Measurements on unstrained GaN (wurtzite, P63mc) find a hole mass of 0.8 m_e (approximate). When hexagonal GaN (+2% biaxial strain in the (0001) plane) is calculated with GLLB-SC, the reciprocal of the direction-averaged inverse hole effective mass is 0.412 m₀.

We ran GLLB-SC on Al1 In1 P2 (space group P-4m2, no. 115) and found that its reciprocal of the direction-averaged inverse hole effective mass is 0.302 m₀.